Task: estimate the r²SCAN result for Zn<sub>2</sub>Si<sub>2</sub>PSb<sub>2</sub>As [C2] (remark: doubtful: it includes the strain energy of another functional's geometry).
Answer: ΔH<sub>mix</sub> relative to Zn<sub>2</sub>Si<sub>2</sub>PAs<sub>3</sub> (C2) and Zn<sub>2</sub>Si<sub>2</sub>PSb<sub>3</sub> (C2) 32.35 meV atom⁻¹